Calculated properties

Compound & Symmetry & Method & Result \\
\hline
Bi$_{3}$La$_{8}$Sn$_{3}$ & #5 & r²SCAN+rVV10 & E$_{f}$ -1.04 eV atom⁻¹ \\
Ag$_{2}$Pt$_{7}$Y$_{3}$ & #166 & DFT-r2SCAN & ⟨V$_{Bader}$⟩(Y) 15.2 Å^3; ⟨V$_{Bader}$⟩(Pt) 20.5 Å^3; ⟨V$_{Bader}$⟩(Ag) 17.5 Å^3 \\
β-O$_{2}$Pb & - & DFT-r2SCAN & principal component of the electric field gradient at the lead site 12.4 ×10²¹ V/m²; asymmetry parameter η of the Pb EFG tensor 0.72; principal component of the electric field gradient at the oxygen site -12.8 ×10²¹ V/m²; asymmetry parameter η of the O EFG tensor 0.17; magnitude of the O quadrupole coupling constant 7.91 MHz; highest NQR transition frequency for O 2.36 MHz \\
C$_{2}$FeSc & #129 & DFT-r2SCAN & B$_{0}$ 176 GPa \\
Ca$_{2}$Sr & #63 & DFT-r2SCAN & principal component of the electric field gradient at the strontium site 1.36 ×10²¹ V/m²; asymmetry parameter η of the Sr EFG tensor 0.85; magnitude of the Sr quadrupole coupling constant 10.0 MHz; highest NQR transition frequency for Sr 1.57 MHz \\
GeTaTi$_{2}$ & #123 & DFT-r2SCAN & unscreened Drude plasma energy 3.79 eV; unscreened plasma energy (minimum over polarisation directions) 3.49 eV; lowest plasmon frequency 19.35 eV; solar-weighted absorptance of an optically thick sample 44 %; visible light transmission (VLT) through a 10 nm film 21 %; width of the hyperbolic frequency range 0.00 eV \\
Ge$_{3}$La$_{3}$Rh$_{2}$ & #63 & DFT-r2SCAN & principal component of the electric field gradient at the rhodium site 7.92 ×10²¹ V/m²; asymmetry parameter η of the Rh EFG tensor 0.26 \\
NOY$_{2}$ & #15 & DFT-r2SCAN & E$_{f}$ -2.59 eV atom⁻¹ \\
HfTi4N6 & Cmcm & DFT-HSE06 & calculated E$_{g}$ 0.00 eV \\
PuPdIn & P63/mmc & DFT-r2SCAN & plasma frequency ω$_{p}$ 2.87 eV; root-mean-square Fermi velocity 2.83 ×10⁵ m/s; resistivity–mean free path product (ρλ) 19.0 ×10⁻¹⁶ Ω m²; ħω_p,min 2.72 eV; largest principal plasma frequency 3.15 eV; ρλ along the most favorable axis 16.0 ×10⁻¹⁶ Ω m² \\
L10 PdPt & - & DFT-r2SCAN & logarithmic derivative of the magnetic moment with respect to volume 14.6; bulk modulus −V(∂P/∂V) 218 GPa \\
Mg5MnRh6 & Cmmm & DFT-r2SCAN & B$_{0}$ 135 GPa \\